Formula & Space group & Case & Theory & Theoretical band gap E_g [eV] \\
\hline
orthorhombic Nb5Sn & Cmmm, no. 65 & - & HSE06 & 0.00 \\
Mn2CoGe & P4/mmm & +3% biaxial strain in the (001) plane & BEEF-vdW & 0.00 \\